DFT results

[HSE] Ga3P2As (P63mc), Cd substituting for Ga (next to 1 As and 3 P), 1 in 24 (remark: doubtful): total spin moment ms of the cell = 0.000 μ_B, maximum local spin moment = 0.000 μ_B
[r²SCAN] O7RuY3 (C2221), Ir substituting for Ru, 1 in 4 (remark: not the ground state): total spin moment ms of the cell = 9 μ_B, maximum local spin moment = 1.783 μ_B
[r2SCAN+rVV10] β-Y2Si2O7 (C2/m), Mn substituting for Y, 1 in 6: total spin moment ms of the cell = 4 μ_B, maximum local spin moment = 3.531 μ_B
[r²SCAN] lonsdaleite germanium, substitutional Mn impurity, 1 in 48 (remark: doubtful: the moment doesn't fit the electron count, so bands are partly filled on this k-mesh): total spin moment ms of the cell = 3.5 μ_B, maximum local spin moment = 3.552 μ_B
[r2SCAN+D4] ZnBr2 (P42/nmc), Cu substituting for Zn, 1 in 8: total spin moment ms of the cell = 1 μ_B, maximum local spin moment = 0.461 μ_B
[revTPSS] GeMn3Nb2 (R-3m), neutral missing Ge atom, 24-atom cell (remark: doubtful): total spin moment ms of the cell = 15.63 μ_B
[HISS] FeNbO6Pb2 (Amm2), neutral missing O atom (next to 2 Fe), 30-atom cell (remark: not the ground state): total spin moment ms of the cell = 13 μ_B, maximum local spin moment = 4.132 μ_B
[r²SCAN] AsH2MnO5 (C2/c), neutral missing H atom, 36-atom cell (remark: not the ground state): total spin moment ms of the cell = 15 μ_B, maximum local spin moment = 3.710 μ_B
[DFT-LDA] MoSSe (Pnnm), Br substituting for Se, 1 in 8 (remark: doubtful): total spin moment ms of the cell = 0.169 μ_B, maximum local spin moment = 0.031 μ_B
[HSE] Mo2S3Te (Pmm2), Bi substituting for Mo (site 4 of 4), 1 in 8 (remark: doubtful): total spin moment ms of the cell = 0.500 μ_B, maximum local spin moment = 0.465 μ_B
[r²SCAN] silicon(IV) oxide (SiO2) (C2/m), Pd substituting for Si (site 1 of 2), 1 in 12: total spin moment ms of the cell = 2 μ_B, maximum local spin moment = 0.837 μ_B
[HSE] Cd3S3Te2Zn2 (Cm), Ga substituting for Cd (site 3 of 3), 1 in 9 (remark: doubtful): total spin moment ms of the cell = 0.500 μ_B, maximum local spin moment = 0.155 μ_B
[r²SCAN] Ga4BAs3Sb2 (R3m), neutral H interstitial, 40-atom cell (remark: doubtful): total spin moment ms of the cell = 0.986 μ_B, maximum local spin moment = 0.170 μ_B
[HISS] C2Cr2Hf3N3 (R3m), O substituting for N (site 1 of 3), 1 in 12: total spin moment ms of the cell = 21.88 μ_B, maximum local spin moment = 2.686 μ_B
[GGA-PBEsol] Al5As5In2P2 (Cm), neutral missing P atom (next to 4 Al), 42-atom cell (remark: doubtful): total spin moment ms of the cell = 0.500 μ_B, maximum local spin moment = 0.052 μ_B
[DFT-LDA] trinickel aluminide (Ni3Al) (P63/mmc), neutral missing Ni atom, 24-atom cell (remark: doubtful): total spin moment ms of the cell = 2.232 μ_B
[GGA-PBEsol] lithium niobite (LiNbO2) (P63/mmc), B substituting for O, 1 in 16 (remark: doubtful: the moment doesn't fit the electron count, so bands are partly filled on this k-mesh): total spin moment ms of the cell = 0.593 μ_B, maximum local spin moment = 0.129 μ_B
[DFT-LDA] AlH6IO4 (C2/c), Ge substituting for Al, 1 in 4: total spin moment ms of the cell = 1 μ_B, maximum local spin moment = 0.611 μ_B
[GGA-PBEsol] CdS2Se2Zn3 (Amm2), As substituting for S (next to 2 Cd and 2 Zn), 25% As (remark: doubtful): total spin moment ms of the cell = 0.127 μ_B, maximum local spin moment = 0.033 μ_B
[PBEsol+D3(BJ)] MgCd7O8 (P3m1), Au substituting for Cd (site 2 of 3), 1 in 21 (remark: doubtful: the moment doesn't fit the electron count, so bands are partly filled on this k-mesh): total spin moment ms of the cell = 0.781 μ_B, maximum local spin moment = 0.253 μ_B
[GGA-PBEsol] I6In2RbY (R3), neutral native Y interstitial, 30-atom cell: total spin moment ms of the cell = 0.991 μ_B, maximum local spin moment = 0.256 μ_B
[r²SCAN] CsNa2SbSe4 (I-42m), P substituting for Se, 1 in 16: total spin moment ms of the cell = 1 μ_B, maximum local spin moment = 0.507 μ_B
[r2SCAN+rVV10] NbO8TaY2 (Cm), Mo substituting for Ta, 1 in 4: total spin moment ms of the cell = 1 μ_B, maximum local spin moment = 0.504 μ_B
[LDA+U] scheelite-type calcium molybdenum oxide (I41/a), Cu substituting for Ca, 1 in 4: total spin moment ms of the cell = 1 μ_B, maximum local spin moment = 0.675 μ_B